| Compound | System | Theory | CN_eff(N) | d_mean(N), bond length [Å] |
|---|---|---|---|---|
| Zn+Mo co-substituted rocksalt GaN (cation-site fractions: 25% Zn, 8.33% Mo) | no applied stress, one SQS realization with cell contents Ga32Zn12Mo4N48 | r2SCAN+rVV10 | 5.4 | 2.102 |
| Zn+Ge co-substituted rocksalt GaN (cation-site fractions: 12.5% Zn, 12.5% Ge) | no applied stress, one SQS realization with cell contents Ga36Zn6Ge6N48 | r2SCAN+rVV10 | 5.8 | 2.101 |
| Li+Hf co-substituted rocksalt AlN (cation-site fractions: 8.33% Li, 16.7% Hf) | no applied stress, one SQS realization with cell contents Al36Hf8Li4N48 | r2SCAN+rVV10 | 5.7 | 2.065 |
| wurtzite GaN with Sr on 16.7% of the cation sites and Sn on 16.7% of the cation sites | stress-free, one quasi-random Ga32Sr8Sn8N48 cell | r2SCAN+rVV10 | 3.4 | 1.992 |
| AlN with dual cation substitution by Mg (8.33%) and Si (8.33%) in the layered-hexagonal (h-BN-type) phase, layers held planar | wz (0001) in-plane lattice, ε∥ = +3%, 1 SQS, Al40Mg4Si4N48 | r2SCAN+rVV10 | 4.1 | 1.890 |
| Ga+Y co-substituted rocksalt AlN (cation-site fractions: 16.7% Ga, 16.7% Y) | no applied stress, one SQS realization with cell contents Al32Ga8Y8N48 | r2SCAN+rVV10 | 5.4 | 2.089 |
| GaN with dual cation substitution by Ca (25%) and Ge (25%) in the layered-hexagonal (h-BN-type) phase, layers held planar | no applied stress, one SQS realization with cell contents Ga24Ca12Ge12N48 | r2SCAN+rVV10 | 3.3 | 1.975 |
| anion-substituted t-phase HfO2 (P42/nmc) with 3.12% N and 3.12% H on anion sites | Hf32O60N2H2 supercell, zero stress | r2SCAN+rVV10 | 3.8 | 2.120 |
| zinc blende GaN with Sr on 25% of the cation sites and Ti on 25% of the cation sites | stress-free, one quasi-random Ga24Sr12Ti12N48 cell | r2SCAN+rVV10 | 3.0 | 1.959 |
| anion-doped polar o-Hf0.5Zr0.5O2 with 3.12% of the anion sites occupied by N and 1.56% of the O sites vacant as charge compensation | lattice-matched to the polar phase's (111) plane under 0% biaxial strain, own minimum-energy orientation, cation disorder from a single Hf16Zr16O61N2 SQS | r2SCAN+rVV10 | 3.8 | 2.131 |
| AlN with dual cation substitution by Li (8.33%) and Ta (8.33%) in the layered-hexagonal (h-BN-type) phase, layers held planar | no applied stress, one SQS realization with cell contents Al40Li4Ta4N48 | r2SCAN+rVV10 | 4.4 | 1.953 |